Relaxed structures from a DFT study of the aqueous cleavage of the Ge-Ge bond of GeH3-GeH3 (a cluster model of germanium) by NH2O⁻; 3 further explicit waters

They can include metastable forms and fragments. Learned potentials proposed many of the starting structures.

The reactants' complex (2 Ge, 14 H, 1 N and 4 O atoms, charge -1, singlet), relaxed in B3LYP-D4 in a continuum of water:
21
pbc="F F F"
Ge 2.55 -0.761 0.831
Ge 0.517 -0.125 2.006
O -0.625 0.693 -1.463
N -1.808 1.151 -0.804
O -3.19 -1.194 -0.562
O -0.549 -1.868 -1.481
O 1.298 2.331 -0.988
H 2.314 -0.909 -0.683
H 3.074 -2.109 1.372
H 3.65 0.299 1.051
H -0.66 -1.043 1.628
H 0.742 -0.237 3.53
H 0.123 1.333 1.693
H -1.523 1.575 0.088
H -2.189 1.928 -1.356
H -2.8 -0.265 -0.608
H -2.418 -1.729 -0.834
H -0.562 -0.836 -1.453
H 0.029 -2.128 -0.75
H 1.49 2.226 -0.045
H 0.537 1.666 -1.171

The products' complex (2 Ge, 14 H, 1 N and 4 O atoms, charge -1, singlet), relaxed in B3LYP-D4 in a continuum of water:
21
pbc="F F F"
Ge -2.181 0.016 -0.751
Ge 1.542 2.226 0.415
O -0.421 -0.875 -0.079
N 0.49 -1.248 -1.1
O 2.566 -2.173 0.452
O -3.803 0.954 -1.345
O 0.624 -1.045 2.324
H -2.515 -1.314 -1.469
H -2.488 0.165 0.756
H -1.309 1.03 -1.519
H 0.114 2.339 0.971
H 2.2 3.62 0.41
H 1.502 1.68 -1.021
H 1.879 -1.877 -0.216
H 0.69 -0.41 -1.663
H 0.004 -1.895 -1.733
H 2.149 -1.899 1.291
H 2.37 1.282 1.303
H -4.589 0.536 -0.964
H 0.965 -0.162 2.531
H 0.213 -0.95 1.408

An intermediate (2 Ge, 14 H, 1 N and 4 O atoms, charge -1, singlet), relaxed in B3LYP-D4 in a continuum of water:
21
pbc="F F F"
Ge -0.186 -0.109 -2.946
Ge 0.146 1.5 2.972
O 0.017 0.987 -1.472
N 1.09 0.565 -0.61
O -2.027 0.703 0.425
O 1.187 -2.162 -0.088
O -1.548 -2.081 0.652
H 1.193 -0.182 -3.617
H -1.233 0.662 -3.755
H -0.671 -1.475 -2.446
H 0.031 0.639 4.319
H 0.303 2.9 3.737
H 1.728 1.27 2.826
H 1.903 1.13 -0.881
H 0.813 0.904 0.322
H -1.474 0.995 1.197
H -1.434 0.863 -0.342
H 1.228 -1.196 -0.341
H 1.282 -2.64 -0.926
H -1.746 -1.12 0.576
H -0.602 -2.153 0.398

A reactant or product on its own (1 Ge, 5 H, 1 N and 1 O atoms, singlet), relaxed in B3LYP-D4 in a continuum of water:
8
pbc="F F F"
N -0.991 -1.048 -0.343
O -0.589 -0.11 0.677
Ge 0.89 0.82 0.107
H -1.012 -1.957 0.129
H -1.971 -0.818 -0.541
H 2.008 -0.206 -0.14
H 0.495 1.562 -1.18
H 1.171 1.757 1.29
